- rock salt PbSe in Fm-3m, no. 225, uniaxial strain ∥ [111]: -3.6%, transverse dimensions constant: B3LYP calculated minimum vertical band gap 1.334 eV, strain energy 9.834 meV/atom, uniaxial normal stress (compression negative) -2.668 GPa; vs experiment: unstrained PbSe (rocksalt, Fm-3m): smallest direct gap = 0.29 eV (300 K, direct)
- BiGaF6 in R-3, no. 148, lattice parameters set to BiInF6 values: DD-r2SCANH+SOC (remark: doubtful: a control may not isolate what it is meant to, or may not be quite as described) calculated minimum vertical band gap 8.524 eV